Simulation summary

DD-r2SCANH with spin-orbit coupling predicts that PbFCl-type BiOBr has a smallest vertical gap relative to the band gap Eg, both from DD-r2SCANH of 0.19 eV. DD-r2SCANH with spin-orbit coupling predicts that Na₂PbP₄O₁₂ [P4/nbm] has a smallest vertical gap relative to the band gap Eg, both from DD-r2SCANH of 0.00 eV. DD-r2SCANH with spin-orbit coupling gives SrCO₃ [R32] a smallest vertical gap relative to the band gap Eg, both from DD-r2SCANH of 0.18 eV. DD-r2SCANH gives Na₃Sc₂V₃O₁₂ garnet a smallest vertical gap relative to the band gap Eg, both from DD-r2SCANH of 0.00 eV. DD-r2SCANH gives K₃LiBe₂F₈ [P3̄m1] a smallest vertical gap relative to the band gap Eg, both from DD-r2SCANH of 0.15 eV. DD-r2SCANH with spin-orbit coupling gives PbPtF₆ [R3̄] a smallest vertical gap relative to the band gap Eg, both from DD-r2SCANH of 0.49 eV. DD-r2SCANH predicts that Li₂TiN₂ [P3̄m1] has a smallest vertical gap relative to the band gap Eg, both from DD-r2SCANH of 0.63 eV. DD-r2SCANH with spin-orbit coupling predicts that TlTaO₄ [Pnc2] has a smallest vertical gap relative to the band gap Eg, both from DD-r2SCANH of 0.06 eV. DD-r2SCANH with spin-orbit coupling gives CsMgP [P4/nmm] a smallest vertical gap relative to the band gap Eg, both from DD-r2SCANH of 0.04 eV. DD-r2SCANH with spin-orbit coupling predicts that TlYSe₂ [R3̄m] has a smallest vertical gap relative to the band gap Eg, both from DD-r2SCANH of 0.88 eV. DD-r2SCANH with spin-orbit coupling predicts that Li₂CuAuO₄ [P4₂/mnm] has a smallest vertical gap relative to the band gap Eg, both from DD-r2SCANH of 0.50 eV. DD-r2SCANH gives K₃Mg₂F₇ [I4/mmm] a smallest vertical gap relative to the band gap Eg, both from DD-r2SCANH of 0.19 eV. DD-r2SCANH with spin-orbit coupling gives Cs₂PdI₂Cl₄ [I4/mmm] a smallest vertical gap relative to the band gap Eg, both from DD-r2SCANH of 0.30 eV. DD-r2SCANH with spin-orbit coupling predicts that CsPbTaO4 [Cm] has a smallest vertical gap relative to the band gap Eg, both from DD-r2SCANH of 0.03 eV. DD-r2SCANH with spin-orbit coupling predicts that TlSrPbTaO₆ [R3] has a smallest vertical gap relative to the band gap Eg, both from DD-r2SCANH of 0.03 eV. DD-r2SCANH with spin-orbit coupling gives NaTl₂Cl₃ [I4/mmm] a smallest vertical gap relative to the band gap Eg, both from DD-r2SCANH of 0.00 eV. DD-r2SCANH with spin-orbit coupling gives Sr₂ZrSnO₆ [P2₁/c] a smallest vertical gap relative to the band gap Eg, both from DD-r2SCANH of 0.06 eV. DD-r2SCANH with spin-orbit coupling predicts that NaMg₂InTe₄ [I4̄2m] has a smallest vertical gap relative to the band gap Eg, both from DD-r2SCANH of 0.00 eV. DD-r2SCANH with spin-orbit coupling gives cubic CsSrCl3 [Pm-3m] a smallest vertical gap relative to the band gap Eg, both from DD-r2SCANH of 0.16 eV. DD-r2SCANH with spin-orbit coupling predicts that CsNaRe₂O₈ [P3̄m1] has a smallest vertical gap relative to the band gap Eg, both from DD-r2SCANH of 0.02 eV. DD-r2SCANH with spin-orbit coupling predicts that AgF₃ [P6₁22] has a smallest vertical gap relative to the band gap Eg, both from DD-r2SCANH of 0.23 eV. DD-r2SCANH with spin-orbit coupling gives Ba2P2S6 [R-3m] a smallest vertical gap relative to the band gap Eg, both from DD-r2SCANH of 0.00 eV.